Calculated properties

1. Ba2TiSnO6 (space group P4mm), +1.5% uniaxial strain along [110]: rigid-ion Morse (force field) (remark: doubtful) strain energy 1.509 meV per atom, uniaxial stress (+ tensile, − compressive) 2.364 GPa